Crystal & Case & Theory & Remark & Result \\
\hline
In-Ga-Zn oxide (amorphous, 2:1:2 metal atomic ratio) & O atom (of a hydroxyl; neighbours Zn at 2.09 Å (which has 4 O), In at 2.19 Å (6 O), In at 2.20 Å (6 O); H at 0.998 Å; 1.0 Å from the defect) at interstitial H (charge +1; as a hydroxyl; nearest metals In at 2.6 Å, Zn at 2.7 Å, In at 2.7 Å, In at 2.7 Å and In at 2.8 Å) & DFT-r2SCAN & such values missed their lab check; a learned potential made the glass; the sign means little, as η is near 1 & ¹⁷O quadrupolar coupling constant C_Q -4.50 MHz; EFG asymmetry parameter η 0.86 \\
low-density a-InGaZnO$_{4}$ (ρ = 4.75 g/cm³) & In atom (bonded to 5 O at 2.05 to 2.24 Å), defect-free, quenched sample 5 & HSE06 on r2SCAN geometries & such values missed their lab check, which had only other elements; a learned potential made the glass; the sign means little, as η is near 1 & QCC C_Q for In-115 242 MHz \\
SiO$_{2}$-on-Si$_{3}$N$_{4}$ structure & N atom (bonded to 3 Si at 1.70 to 1.71 Å; 2.3 Å into the amorphous Si3N4 from the interface) in a stack & PBEsol ΔSCF on HSE06 geometries & atoms' shifts narrowly missed their lab check; one small model of the interface & nitrogen 1s binding energy minus its average over the interior of the amorphous Si$_{3}$N$_{4}$ layer 0.12 eV; initial-state ΔBE(N 1s) vs. mean line in the a-Si$_{3}$N$_{4}$ interior -0.15 eV; ΔBE(N 1s) from final-state screening (vs. a-Si$_{3}$N$_{4}$ interior average) 0.27 eV \\
thermal ALD of ruthenium on (10$\bar{1}$5)-oriented ruthenium by sequential exposure to Ru(acac)2(CO)$_{2}$ and SiH$_{4}$ & doses: 10 Pa for 2 s then 100 Pa for 10 s, with 5 s purges, acac: acetylacetonate & a mean-field microkinetic model on r2SCAN+rVV10//rev-vdW-DF2 (worse than guessing on published processes) & this model missed its lab check; every site acts as a step edge in the model; the precursor already loosens a ligand as it lands; the model has no sink for the precursor's carbon, so any that stays limits growth; saturation is unsure, as dense layers rebuild the surface; no growth of Ru, with solid SiO2 favoured; that may be false, as this functional puts deposition too far uphill & net growth per cycle (GPC) of Ru at 100 °C 0.00 atoms/nm² \\
gaseous SnF3I & name: trifluoroiodotin & ωB97M-V without VV10//ωB97X-D3(BJ) & - & permanent dipole moment (PDM) 3.25 D \\
gas-phase dissociation SiCl4(NHMe2)⁻ → SiCl3(NHMe2)⁻ (as loosely held pieces) + Cl & - & ωB97M-V//ωB97X-D3(BJ) & not checked against measurements & dissociation energy at 0 K 2.24 eV \\
isolated system of one neutral chromium atom and one neutral molybdenum atom & lowest electronic state found, spin-unrestricted & scalar-relativistic PBE0 & unlike r2SCAN's & number of unpaired electrons (n$_{α}$ − n$_{β}$) at r = 0.5 Å 2 \\
single Al adatom on a free-standing pristine 1T-PtSe$_{2}$ monolayer & - & rev-vdW-DF2 on r2SCAN+rVV10 geometries & not checked against measurements; may not be converged & penetration barrier through the sheet from the most stable site 2.14 eV \\